Formula, Space group, Theory, Result
H1 Li1 S1, Ama2, r2SCAN, hole mass along the a-axis 0.57 m_e; hole effective mass along [001] 2.0 m_e; m_h* along b 2.2 m_e
C15H15Cl5Cu5N3S3, Cm, r²SCAN+rVV10, hole effective mass along [001] 1.5 m_e; effective hole mass m_h along the reciprocal axis a* 27 m_e
Fe4 Ge1 O8, C2/m, r²SCAN+U, hole mass 8° off the ab-plane normal 3.6 m_e; m_h* along b 4.5 m_e; hole effective mass at 8° from the a axis 29 m_e
Na3 Sc2 Se6 Y1, C2/m, r2SCAN, hole mass along the a-axis 0.46 m_e; m_h* along b 0.47 m_e; out-of-plane hole effective mass (⊥ ab) 4.2 m_e
C9H9F3N4O4, P-1, r²SCAN+rVV10, m*_h (17° off [1−10]) 5.1 m_e; m*_h (11° off [110]) 6.7 m_e
Br5 Mg1 Mn1 Tl1, C2/c, r²SCAN+U+rVV10, hole effective mass at 17° from the a* axis 1.3 m_e; m_h* along b 2.4 m_e; hole effective mass m_h* at 17° from [001] 18 m_e
Na2 O6 Pu1 Sc1, R-3, r2SCAN, effective mass of holes in the a–b plane 3.2 m_e; hole effective mass along [001] 3.3 m_e
La3 Rb4 Sc1 Se8, R-3m, r²SCAN+rVV10, effective mass of holes in the a–b plane 0.71 m_e; hole effective mass along [001] 3.6 m_e
Dy1 Li3 P2, P-3m1, r2SCAN, effective mass of holes in the a–b plane 1.2 m_e; hole effective mass along [001] 0.16 m_e
In1 La1 S3, P21/m, r²SCAN+rVV10, m_h* along b 0.50 m_e; hole mass 3° off the ab-plane normal 1.9 m_e; hole effective mass at 3° from the a axis 2.7 m_e
Fe2 Li3 Ni2 O8, P-1, r²SCAN+U, m*_h (12° off [111]) 0.94 m_e; m*_h (17° off [1−1−1]) 1.4 m_e; m*_h (14° off [01−1]) 5.6 m_e
KAuThSe3, Cmcm, r²SCAN+rVV10, hole mass along the a-axis 0.36 m_e; hole effective mass along [001] 1.4 m_e; m_h* along b 25 m_e